Simulation summary

Calculations on C2Co4FeRuSc2 (I4/mmm) with LAK yield a net moment of 0.63 μB per atom.
With r²SCAN, we obtain for a Zn-on-Mg substitution (site 1 of 2) in ordered MgW0.5Mo0.5O3 (R3) (1 of 8 replaced) a spin polarisation near the Fermi level of -81.55 %, a net spin moment of the cell of 8 μB and a largest spin moment on one atom of 1.735 μB.